DFT results

| formula | symmetry | theory | remark | energy of formation [eV per atom] |
|---|---|---|---|---|
| SnMg<sub>4</sub>GeO<sub>8</sub> | F-43m | r²SCAN | - | -2.6 |
| Y3Te2S2 | C2/m | HSE | doubtful: it includes the strain energy of another functional's geometry | -2.0 |
| Hf<sub>3</sub>Ge<sub>2</sub> | P4/mbm | HSE | doubtful: it includes the strain energy of another functional's geometry | -0.8 |
| cabriite (SnCuPd<sub>2</sub>) | - | HSE | - | -0.5 |